When monoclinic NbYO₄ (-1.5% equibiaxial strain in (010)) is calculated with CHGNet 0.3.0 (machine-learned potential), the strain-induced change in total energy is 4.766 meV atom⁻¹ and the average in-plane stress (tensile positive) is -4.089 GPa.

When ZnHg₂Cd₂Se₃S₂ in Cm (+2% equibiaxial strain in (100)) is calculated with r2SCAN meta-GGA, the strain-induced change in total energy is 4.822 meV atom⁻¹ and the average in-plane stress (tensile positive) is 1.535 GPa.

When V₅S₄ in I4/m (+1% [001] uniaxial strain) is calculated with PET-OMAD-S (machine-learned potential), the strain-induced change in total energy is 1.034 meV atom⁻¹ and the uniaxial stress σ (positive in tension) is 2.411 GPa.

We ran GFN1-xTB (tight binding) on B4P3As in I-42m (-3% uniaxial strain along [001], other dimensions held) and found that its strain-induced change in total energy is 10.45 meV atom⁻¹ and its uniaxial stress σ (positive in tension) is -9.272 GPa.

When Rh₄TiMg₃ in P4/mmm (+3.6% uniaxial deformation along [001], cell otherwise fixed) is calculated with DFT (PBEsol) (remark: doubtful), the strain-induced change in total energy is 10.38 meV atom⁻¹.

We ran DFT (PBEsol) on SnPb₃Te₄ in C2/m (under biaxial strain of +1% in the (001) plane, other dimensions fixed) and found that its strain-induced change in total energy is 2.293 meV atom⁻¹ and its average in-plane stress (tensile positive) is 1.107 GPa.

When Sr2PtCoSi2 in P-4m2 (-1.6% biaxial strain in the (001) plane) is calculated with MACE-MPA-0 (machine-learned potential) (remark: doubtful: it relaxed to a cell whose proportions differ from the given one's by over 8%), the strain-induced change in total energy is 2.532 meV atom⁻¹ and the average in-plane stress (tensile positive) is -1.092 GPa.

We ran PET-OMAD-S (machine-learned potential) on orthorhombic NiGe in Pnma (strained +2.4% in shear between [100] and [001]) and found that its strain-induced change in total energy is 2.326 meV atom⁻¹ and its τ_shear is 2.366 GPa.

We ran r2SCAN meta-GGA on beta-MoMgO₄ in C2/m (-1.5% equibiaxial strain in (001)) and found that its strain-induced change in total energy is 3.867 meV atom⁻¹ and its average in-plane stress (tensile positive) is -2.831 GPa.

We ran PET-MAD-S 1.6 (machine-learned potential) on Y₂NBi in P4/nmm (strained +6.75% in shear between [100] and [001]) and found that its strain-induced change in total energy is 7.261 meV atom⁻¹ and its τ_shear is 1.559 GPa.

When Pb₄SSe₂Te in C2/m (-1.5% equibiaxial strain in (001)) is calculated with GFN1-xTB (tight binding), the strain-induced change in total energy is 5.402 meV atom⁻¹ and the average in-plane stress (tensile positive) is -2.203 GPa.

When Pb6SSeTe4 in Cm (-3% biaxial strain in the (100) plane) is calculated with r2SCAN+rVV10, the strain-induced change in total energy is 24.90 meV atom⁻¹ and the average in-plane stress (tensile positive) is -4.549 GPa.

We ran PET-OMAD-S (machine-learned potential) on Sr2HgAsSb in Cmc21 (+1% biaxial strain in the (001) plane, other dimensions held) and found that its strain-induced change in total energy is 1.880 meV atom⁻¹ and its average in-plane stress (tensile positive) is 0.982 GPa.

When TiZrSe₂H₂Br₂ in R3m (-1.5% equibiaxial strain in (0001)) is calculated with rev-vdW-DF2, the strain-induced change in total energy is 5.116 meV atom⁻¹ and the average in-plane stress (tensile positive) is -3.046 GPa.

When PbTl₂HgBr₄ in C2/m (-0.5% equibiaxial strain in (100)) is calculated with SevenNet-l3i5 (machine-learned potential) (remark: doubtful: it relaxed to a cell whose proportions differ from the given one's by over 8%), the strain-induced change in total energy is 0.064 meV atom⁻¹ and the average in-plane stress (tensile positive) is -0.054 GPa.

When Zn₃Be₂S₅ in R3m (+2.4% uniaxial deformation along [0001], cell otherwise fixed) is calculated with DFT (PBEsol), the strain-induced change in total energy is 4.887 meV atom⁻¹ and the uniaxial stress σ (positive in tension) is 3.950 GPa.

We ran MACE-MPA-0 (machine-learned potential) on Ruddlesden–Popper Ru₂Sr₃O₇ in I4/mmm (-1% equibiaxial strain in (110)) and found that its strain-induced change in total energy is 1.802 meV atom⁻¹ and its average in-plane stress (tensile positive) is -2.162 GPa.

When CaC₂ in I4/mmm (under biaxial strain of +4.5% in the (001) plane, other dimensions fixed) is calculated with SevenNet-0+D3(BJ) (machine-learned potential), the strain-induced change in total energy is 23.52 meV atom⁻¹ and the average in-plane stress (tensile positive) is 4.785 GPa.

When W₅Ti₄ in P-3m1 (under biaxial strain of +2% in the (10-10) plane, other dimensions fixed) is calculated with EAM (force field), the strain-induced change in total energy is 20.87 meV atom⁻¹ and the average in-plane stress (tensile positive) is 9.781 GPa.

When Sr2AgHgBi2 in P3m1 (-1.5% biaxial strain in the (0001) plane) is calculated with MACE-MPA-0 (machine-learned potential), the strain-induced change in total energy is 2.007 meV atom⁻¹ and the average in-plane stress (tensile positive) is -0.695 GPa.

We ran PET-MAD-S 1.6 (machine-learned potential) on In₂BSbAs₂ in Imm2 (-1% [100] uniaxial strain) and found that its strain-induced change in total energy is 0.609 meV atom⁻¹ and its uniaxial stress σ (positive in tension) is -0.658 GPa.

We ran DFT (PBEsol) on D019 Ti3Sn in P63/mmc (+0.75% uniaxial strain along [0001]) and found that its strain-induced change in total energy is 0.321 meV atom⁻¹ and its uniaxial stress σ (positive in tension) is 1.454 GPa.

When Lu₂YLa₃O₉ in P3m1 (under biaxial strain of -3% in the (10-10) plane, other dimensions fixed) is calculated with SevenNet-0 (machine-learned potential), the strain-induced change in total energy is 22.74 meV atom⁻¹ and the average in-plane stress (tensile positive) is -8.699 GPa.

When Ag2ZnSiS4 in I-4 (-1.5% biaxial strain in the (001) plane) is calculated with SevenNet-l3i5 (machine-learned potential), the strain-induced change in total energy is 1.837 meV atom⁻¹ and the average in-plane stress (tensile positive) is -0.927 GPa.

We ran r2SCAN meta-GGA on NbCuO₃ in P2₁/c (+1.6% equibiaxial strain in (100)) and found that its strain-induced change in total energy is 2.397 meV atom⁻¹ and its average in-plane stress (tensile positive) is 2.351 GPa.

We ran PET-MAD-S 1.6 (machine-learned potential) on Ga₃In₃P₅As in P3m1 (-1% [1-100] uniaxial strain) and found that its strain-induced change in total energy is 0.657 meV atom⁻¹ and its uniaxial stress σ (positive in tension) is -0.943 GPa.

When Al₃Cr in I4/mmm (-2% [001] uniaxial strain) is calculated with DFT-LDA (remark: not the ground state), the strain-induced change in total energy is 3.033 meV atom⁻¹ and the uniaxial stress σ (positive in tension) is -3.359 GPa.

We ran PET-OMat-S (machine-learned potential) on TiKCs₂F₆ in Fm-3m (under biaxial strain of -2.25% in the (111) plane, other dimensions fixed) and found that its strain-induced change in total energy is 4.664 meV atom⁻¹ and its average in-plane stress (tensile positive) is -1.804 GPa.

When Cu2HgSiSeS2Te in Cm (+3% uniaxial strain along [001], other dimensions held) is calculated with r2SCAN meta-GGA, the strain-induced change in total energy is 6.166 meV atom⁻¹ and the uniaxial stress σ (positive in tension) is 2.905 GPa.

When Bi₂Ba₂O₅ in Ima2 (under biaxial strain of -4.5% in the (001) plane, other dimensions fixed) is calculated with PET-OMat-S (machine-learned potential), the strain-induced change in total energy is 45.34 meV atom⁻¹ and the average in-plane stress (tensile positive) is -8.652 GPa.

We ran SevenNet-0+D3(BJ) (machine-learned potential) on SnGeSSe3 in P3m1 (+1.6% biaxial strain in the (0001) plane) and found that its strain-induced change in total energy is 3.963 meV atom⁻¹ and its average in-plane stress (tensile positive) is 1.674 GPa.

We ran CHGNet 0.3.0 (machine-learned potential) on In₂AlSb₃ in Imm2 (+2% uniaxial deformation along [100], cell otherwise fixed) (remark: doubtful: it relaxed to a cell whose proportions differ from the given one's by over 8%) and found that its strain-induced change in total energy is 1.818 meV atom⁻¹ and its uniaxial stress σ (positive in tension) is 0.975 GPa.